Crystal & System & Theory & Remark & Desorption energy (E_des) of the etch product [eV] \\
\hline
AgCl(100) facet & reaction Ag(hfac)* → Ag vacancy + Ag(hfac)(g) at a top Ag atom (originally bonded to 4 Cl), 1.81 nm² cell & r²SCAN+rVV10 & not checked against measurements; includes a rearrangement of the surface; the whole slab distorted, so it may not be the real surface & 2.64 \\
fluorinated (-111) facet of m-HfO2 carrying 18.3 F per square nanometre & reaction Hf(hfac)2* + 2 F* → Hf vacancy + HfF2(hfac)2(g) at a top Hf atom (originally bonded to 6 F; already out on the surface, 6.3 Å from its lattice site), in a rebuilt form of the surface, 1.31 nm² cell & RPBE//r²SCAN+rVV10 & not checked against measurements; crowded by its periodic images; the surface has many rebuilt forms, and lower ones may exist; the surface is metastable, as it has a lower form & -0.05 \\